Computed values

When Au4 Cs1 Sn2 (Fmm2) is calculated with r2SCAN, the net moment is 0.0 μB per atom. We ran LDA on B2 Er1 Os3 (P6/mmm) (compare: mixture) (remark: 4f levels left out) and found that its volume in LDA is 12.79 Å³ per atom and its formation energy in LDA is -0.343 eV per atom. We ran r2SCAN on Ge2 Nd1 Ni1 Ru1 (P4/nmm) (remark: 4f moments left out) and found that its net moment is 0.0 μB per atom. When N-doped CuAlS2 (10^18.8 cm⁻³) grown at 650 °C with an anion share of 1 and a Cu share of 1 is calculated with VASP (PBEsol), the acceptor level is 0.215 eV and the supersaturation is 1.04 eV. When the (10-11) surface of BaAu2 (P6/mmm) is calculated with PBE, the work function is 3.0 eV. We ran r2SCAN+rVV10 on Ba1 K1 Pt4 (F-43m) and found that its volume is 20 Å³ per atom. When Ba2 Ge2 S7 Zn1 (P-421m) is calculated with r2SCAN, the net moment is 0.0 μB per atom. When Ba2MgSb2 (Pnma) is calculated with r2SCAN+rVV10, the calculated band gap is 0.9 eV. When Bi2 Ca1 (Cmcm) is calculated with PBE, the density is 8.06 g/cm³, the energy above competing phases is -23 meV/atom, the cohesive energy is 2.87 eV/atom and the states at Fermi level is 0.34 per eV per atom. When the Ga3InPAs3/AlGa3As2Sb2 heterostructure with an anion-first interface and −1% strain in AlGa3As2Sb2 is calculated with VASP (LAK) (remark: positive if it keeps its carrier in the second material), the valence band offset is 0.346 eV and the conduction band offset is 0.0310 eV. When AcPtSn (I41md) is calculated with r2SCAN+rVV10, the energy of formation is -1.1 eV per atom. We ran PBE on anti-K2NiF4-type Ba4Bi2O and found that its volume is 38 Å³ per atom. When the Cu1 Ge1 La3 Se7 (10-12) surface (P63) is calculated with r2SCAN (remark: may be polar), the surface energy is 0.6 J/m². We ran our DFT code (PBEsol) on Si: the Si(001) surface with 2 B and 4 H added, structure a734d2 and found that its energy from the start is -1.09 eV. When the MgZnSeTe-on-Ga3InPAs3 stack (Ga3InPAs3 strain +0%, cation-first sequence) is calculated with PBEsol, the size of the barrier's strain is 5.10 %. We ran QSGW on Ge1 Pt1 Zr1 (F-43m) and found that its calculated band gap is 1.4 eV. We ran PBE on the dimerized Si surface with each dangling bond capped by F and found that its strain and crowding energy is 0.33 eV per dimer and its ionisation energy is 6.40 eV. When the Cs1 Hf3 Sb4 Sn1 (0001) surface (P6/mmm) is calculated with r2SCAN+rVV10, the work function is 3.4 eV. We ran r2SCAN+rVV10 on the Ba1 S1 Se1 (001) surface (C2/m) and found that its ionization potential is 5.1 eV. When YCoO3 (yttrium cobaltite) (P21/m) is calculated with r2SCAN+U, the calculated band gap is 2.5 eV. When Ni2AlSi3 (Pn-3m) is calculated with r2SCAN, the net moment is 0.0 μB per atom. We ran r2SCAN+rVV10 on PdPb (P63/mmc) and found that its density is 12.04 g/cm³, its cohesive energy is 4.05 eV/atom and its states at Fermi level is 0.511 per eV per atom. We ran PBEsol on the Ti electrode on GaP(110) with a spacer of AlP 3 planes thick and found that its log10 of the density of mid-gap states is 13.14 per eV and cm² and its work of separation is 2.29 J/m². We ran r2SCAN+rVV10 on Ga1 Li1 Na1 Pt1 (F-43m) and found that its energy of formation is -0.4 eV per atom. When the (010) surface of RaAc2Pd2Pt (Cmcm) is calculated with r2SCAN+rVV10, the work function is 1.9 eV. When Na3VO4 (P21/c) is calculated with r2SCAN, the electron self-trapping energy is 0.88 eV, the depth of the self-trapped electron's level is 2.06 eV and the depth of the level of an electron self-trapped on V is 2.06 eV. We ran HSE (33% exact exchange) defect energies in mass action on a crystal of SnS grown at anion share 0.7 and a temperature of 450 °C, with sodium doping of 10^19.85 per cm³ and found that its log10 of the holes per cm³ is 19.85, its log10 of the compensating charge per cm³ is 16.84, its log10 of the solubility per cm³ is 19.70 and its supersaturation is 0.0516 eV. When He in an interstitial position (He_{i}) in Ti3AlC2 (titanium aluminum carbide 312) (P63/mmc) is calculated with r2SCAN, the binding energy of one added He atom is -2.04 eV, the volume that one added He atom takes up is 4.7 Å³ and the change of the cell's net moment with one He atom added is 0.00 μB. We ran r2SCAN+U on 2H-barium nickelate and found that its density is 6.13 g/cm³ and its energy above competing phases is -70 meV/atom. When a neutral Se monovacancy (V_{Se}) in Cu1 Sc1 Se2 (C2/m) is calculated with r2SCAN, the change of the net moment by a vacancy is 0.00 μB. We ran VASP (PBEsol) on 4H-SiC, doped with 10^20.7 cm⁻³ Al, grown at 1700 °C with anion share 1 and found that its log10 of the holes per cm³ is 20.70 and its supersaturation is 0.399 eV. When Ca2 Ir1 Mn1 Si2 (P-4m2) is calculated with r2SCAN, the density is 5.37 g/cm³, the energy above competing phases is 47 meV/atom, the cohesive energy is 4.65 eV/atom and the states at Fermi level is 0.31 per eV per atom.